Calculated properties

Within HSE06, orthorhombic LiCuThSe3 [Cmcm, no. 63] is found to have a calculated band gap of 2.13 eV.
tetragonal Pd9In2Sb [P4/mmm, no. 123] was studied in r²SCAN, where its nearest neighbours (Pd–In) equals 2.81 Å, its nearest neighbours (Pd–Pd) equals 2.82 Å and its nearest neighbours (Pd–Sb) equals 2.82 Å.
Within r²SCAN, monoclinic La6Pd2N [P2_1/c, no. 14] is found to have an electrons per atom (filled shells, La 5d) of 2.0, a band centre from the Fermi level (filled shells, La 5d) of -1.52 eV, an electrons per atom (filled shells, La 4f) of 0.1, a band centre from the Fermi level (filled shells, La 4f) of -1.83 eV, an electrons per atom (filled shells, Pd 4d) of 9.2 and a band centre from the Fermi level (filled shells, Pd 4d) of -3.48 eV.
monoclinic C13H14MnNO3 [C2, no. 5] was studied in r2SCAN+rVV10, where its electrons per atom (filled shells, C 2p) equals 2.7, its band centre from the valence band top (filled shells, C 2p) equals -5.19 eV, its electrons per atom (filled shells, O 2p) equals 4.5 and its band centre from the valence band top (filled shells, O 2p) equals -4.99 eV.